{"formula": "non-crystalline HfO2 carrying 6.7 fluorine atoms per nm² of surface", "case": "surface Hf atom (bonded to 5 O and F, and to Ru of the adsorbate; 3.3 Å below the adsorbate-free surface's top heavy atom) beside intact adsorbed RuCp2, at a coverage of 0.84/nm²", "xc": "r²SCAN on r²SCAN+rVV10 geometries", "remark": "one small patch, and a learned potential made the glass; the surface is metastable, as it has a lower form", "atoms-in-molecules (AIM) charge on Hf in the ground state [e]": 2.61, "Bader charge on Hf in the core-hole state, including the charge of the hole [e]": 2.69}